an O vacancy with added N near the interface of amorphous HfO2 on amorphous InGaZn4O7, 0.9 Å into the amorphous InGaZn4O7 from interface 2 by HSE06 hybrid DFT (remark: one site in one model; shallow levels aren't counted; the defect moves or rebonds away from this site; includes a wider rearrangement of the stack; a more oxidized form may be more stable) → stable charge with the Fermi level at the VBM of amorphous InGaZn4O7 5 e